Task: estimate the r²SCAN result for ordered Mg0.8Zn0.2S in R3m, no. 160.
Answer: harmonic average of the effective mass of holes over crystal directions 0.679 m0

Task: estimate the GGA-PBEsol result for ScPd4ZnGa2 intermetallic in P4/mmm, no. 123.
Answer: formation energy -0.7 eV/atom

Task: estimate the EAM (force field) result for Ni3Ag in Pmm2.
Answer: max. Γ phonon freq. (computed cell) 277.2 cm-1

Task: estimate the PBEsol+D3(BJ) result for Sr3S2Te in P-3m1, no. 164.
Answer: formation energy -2.1 eV/atom